DFT results

1. PbNiF₆ [No. 148]: RPA@r²SCAN enthalpy of formation -2.0 eV/atom
2. Pb₄ZnS₄Se [No. 1]: PET-OMat-S (machine-learned potential) enthalpy of formation -0.5 eV/atom
3. L12 AgCu3 [Pm-3m]: OFR2 enthalpy of formation 0.1 eV/atom
4. Mg₄BaGeSi₂ [No. 123]: DFT (LDA) enthalpy of formation -0.4 eV/atom
5. AuAgK₂S₂ [No. 187]: WC enthalpy of formation -0.6 eV/atom
6. BiCs₆SbTe₆ [No. 160]: DFT-r2SCAN enthalpy of formation -1.0 eV/atom
7. ordered Ca₂IrNiAl₀.₅Ga₀.₅ [No. 5]: DFT-r2SCAN (remark: doubtful: it includes the strain energy of another functional's geometry) enthalpy of formation -0.5 eV/atom
8. mu-Fe₇W₆: DFT-HSE06 (remark: doubtful: it includes the strain energy of another functional's geometry) enthalpy of formation 0.4 eV/atom
9. Sc3Ga [P63/mmc]: TPSS (remark: doubtful: it includes the strain energy of another functional's geometry) enthalpy of formation -0.3 eV/atom
10. ordered BaMo₀.₅W₀.₅O₃ [No. 225]: MS2 (remark: doubtful: the cell isn't fully relaxed) enthalpy of formation -2.6 eV/atom
11. PtCoAs [No. 216]: MS-B86bl enthalpy of formation -0.1 eV/atom
12. ordered Si₀.₅Sn₀.₅ [No. 221]: PET-OMat-S (machine-learned potential) enthalpy of formation 0.5 eV/atom
13. Fe₅BGe₂ [No. 140]: DFT-PBEsol enthalpy of formation -0.2 eV/atom
14. BiIrCa₂O₆ [No. 148]: DFT-r2SCAN (remark: doubtful: a missing or small moment may come from starting with too little spin, or none) enthalpy of formation -1.9 eV/atom
15. Rh2CoNiAl4 [P4mm]: DFT-HSE06 enthalpy of formation -1.0 eV/atom
16. Mo₃TaO₈ [No. 148]: DFT-HSE06 (remark: doubtful: it includes the strain energy of another functional's geometry) enthalpy of formation -2.0 eV/atom